Within DFT-r2SCAN, P on S's site in RbGaSi2S6 (P1) is found to have a width of the acceptor-related luminescence band at room temperature of 0.43 eV.
Within the study of a defect (r2SCAN+rVV10, along one configuration coordinate), a Cd substitutional on In in Ga<sub>2</sub>InTe<sub>3</sub> (C2/m) is found to have a width of the acceptor-related luminescence band at room temperature of 0.23 eV and a Huang–Rhys parameter S of the defect center of 8.9.
Within the study of a defect (r2SCAN, along one configuration coordinate), a N substitutional on O in GaScCu<sub>2</sub>O<sub>4</sub> (P2/m) is found to have a width of the acceptor-related luminescence band at room temperature of 0.45 eV and a Huang–Rhys parameter S of the defect center of 8.2.
Within the study of a defect (r2SCAN+rVV10, along one configuration coordinate), a Te substitutional on I in AgCs<sub>2</sub>I<sub>3</sub> (Pnma) is found to have a width of the acceptor-related luminescence band at room temperature of 0.34 eV and a Huang–Rhys parameter S of the defect center of 41.6.
A Ni substitutional on Cu in ZnCuNaSiS<sub>4</sub> (I-4) was studied in the study of a defect (r2SCAN, along one configuration coordinate), where its width of the acceptor-related luminescence band at room temperature equals 0.30 eV and its Huang–Rhys parameter S of the defect center equals 6.8.
Within r2SCAN+rVV10, a P substitutional on S in GaBeZnCuS<sub>4</sub> (P222<sub>1</sub>) is found to have a width of the acceptor-related luminescence band at room temperature of 0.22 eV.
Within the study of a defect (r2SCAN+rVV10, along one configuration coordinate), a N substitutional on O in RuTiO<sub>3</sub> (R-3) is found to have a width of the acceptor-related luminescence band at room temperature of 0.25 eV and a Huang–Rhys parameter S of the defect center of 3.5.
A Mg substitutional on Al in Al<sub>10</sub>BeSi<sub>5</sub>C<sub>4</sub>N<sub>12</sub> (P3m1) was studied in the study of a defect (r2SCAN, along one configuration coordinate), where its width of the acceptor-related luminescence band at room temperature equals 0.57 eV and its Huang–Rhys parameter S of the defect center equals 7.5.
Within the study of a defect (r2SCAN, along one configuration coordinate), a substitutional P impurity at the S site (P_S) in Ag2BeSiS4 (I-4) is found to have a width of the acceptor-related luminescence band at room temperature of 0.28 eV and a Huang–Rhys parameter S of the defect center of 4.3.
Within the study of a defect (r2SCAN+rVV10, along one configuration coordinate), Li on Mg's site in Mg3OsI8 (P63mc) is found to have a width of the acceptor-related luminescence band at room temperature of 0.18 eV.
Within the study of a defect (r2SCAN, along one configuration coordinate), Zn on In's site in BeIn2S4 (I-4) is found to have a width of the acceptor-related luminescence band at room temperature of 0.48 eV and a Huang–Rhys parameter S of the defect center of 23.7.
Li on Be's site in CdBe2S3 (Cmc21) was studied in the study of a defect (r2SCAN, along one configuration coordinate), where its width of the acceptor-related luminescence band at room temperature equals 0.44 eV and its Huang–Rhys parameter S of the defect center equals 10.9.
Within the study of a defect (r2SCAN, along one configuration coordinate), a Sb substitutional on Te in ordered BeTe<sub>0.75</sub>Se<sub>0.25</sub> (I-42m) is found to have a width of the acceptor-related luminescence band at room temperature of 0.33 eV and a Huang–Rhys parameter S of the defect center of 5.6.
Within the study of a defect (r2SCAN, along one configuration coordinate), an Al substitutional on Si in Ge<sub>2</sub>SiN<sub>4</sub> (R-3) is found to have a width of the acceptor-related luminescence band at room temperature of 0.57 eV and a Huang–Rhys parameter S of the defect center of 10.9.
A P substitutional on S in Al<sub>2</sub>AgLiS<sub>4</sub> (I-4) was studied in the study of a defect (r2SCAN, along one configuration coordinate), where its width of the acceptor-related luminescence band at room temperature equals 0.36 eV and its Huang–Rhys parameter S of the defect center equals 8.6.
An As substitutional on Se in silicon diselenide (I-42d) was studied in the study of a defect (r2SCAN, along one configuration coordinate), where its width of the acceptor-related luminescence band at room temperature equals 0.36 eV and its Huang–Rhys parameter S of the defect center equals 8.8.
Within the study of a defect (r2SCAN, along one configuration coordinate), a Ge substitutional on As in Al<sub>2</sub>GaAs<sub>2</sub>P (Cmc2<sub>1</sub>) is found to have a width of the acceptor-related luminescence band at room temperature of 0.28 eV and a Huang–Rhys parameter S of the defect center of 6.4.
Within DFT-r2SCAN, a Sn substitutional on Sb in schafarzikite-type MgSb<sub>2</sub>O<sub>4</sub> is found to have a width of the acceptor-related luminescence band at room temperature of 0.52 eV.
A P substitutional on S in ordered Mg<sub>0.75</sub>Zn<sub>0.25</sub>S (Pmn2<sub>1</sub>) was studied in the study of a defect (r2SCAN, along one configuration coordinate), where its width of the acceptor-related luminescence band at room temperature equals 0.43 eV and its Huang–Rhys parameter S of the defect center equals 14.7.
Within the study of a defect (r2SCAN, along one configuration coordinate), an As substitutional on Se in strontium selenogallate (Fddd) is found to have a width of the acceptor-related luminescence band at room temperature of 0.40 eV and a Huang–Rhys parameter S of the defect center of 30.3.
Within the study of a defect (r2SCAN+rVV10, along one configuration coordinate), a P substitutional on S in BeCdS<sub>2</sub> (Pna2<sub>1</sub>) is found to have a width of the acceptor-related luminescence band at room temperature of 0.34 eV and a Huang–Rhys parameter S of the defect center of 7.9.
Within the study of a defect (r2SCAN, along one configuration coordinate), a Co substitutional on Ni in AlNiLiO<sub>4</sub> (P4<sub>1</sub>22) is found to have a width of the acceptor-related luminescence band at room temperature of 0.41 eV and a Huang–Rhys parameter S of the defect center of 6.2.
A P substitutional on S in BeZnS<sub>2</sub> (Pna2<sub>1</sub>) was studied in the study of a defect (r2SCAN+rVV10, along one configuration coordinate), where its width of the acceptor-related luminescence band at room temperature equals 0.40 eV and its Huang–Rhys parameter S of the defect center equals 9.3.
Within the study of a defect (r2SCAN, along one configuration coordinate), an As substitutional on Se in ScKSe<sub>2</sub> (R-3m) is found to have a width of the acceptor-related luminescence band at room temperature of 0.38 eV and a Huang–Rhys parameter S of the defect center of 17.8.
A N substitutional on O in C<sub>8</sub>O<sub>15</sub>S (R3) was studied in the study of a defect (r2SCAN+rVV10, along one configuration coordinate), where its width of the acceptor-related luminescence band at room temperature equals 0.62 eV and its Huang–Rhys parameter S of the defect center equals 3.1.
Within the study of a defect (r2SCAN+rVV10, along one configuration coordinate), Sb on Te's site in Ag2CdSiTe3Se (Cm) is found to have a width of the acceptor-related luminescence band at room temperature of 0.19 eV.
Within the study of a defect (r2SCAN, along one configuration coordinate), a P substitutional on S in Al<sub>2</sub>HgLi<sub>2</sub>S<sub>5</sub> (Cm) is found to have a width of the acceptor-related luminescence band at room temperature of 0.36 eV and a Huang–Rhys parameter S of the defect center of 10.6.
A Ca substitutional on Y in Mg<sub>4</sub>Y<sub>5</sub>La<sub>3</sub>Te<sub>4</sub>Se<sub>12</sub> (Pm) was studied in the study of a defect (r2SCAN, along one configuration coordinate), where its width of the acceptor-related luminescence band at room temperature equals 0.39 eV and its Huang–Rhys parameter S of the defect center equals 20.8.
A Li substitutional on Mg in ordered Mg<sub>0.75</sub>Zn<sub>0.25</sub>Se (Pmn2<sub>1</sub>) was studied in the study of a defect (r2SCAN+rVV10, along one configuration coordinate), where its width of the acceptor-related luminescence band at room temperature equals 0.45 eV and its Huang–Rhys parameter S of the defect center equals 26.5.
An Ag substitutional on Cd in ordered Mg<sub>0.8</sub>Cd<sub>0.2</sub>S (I-4) was studied in the study of a defect (r2SCAN+rVV10, along one configuration coordinate), where its width of the acceptor-related luminescence band at room temperature equals 0.37 eV and its Huang–Rhys parameter S of the defect center equals 10.0.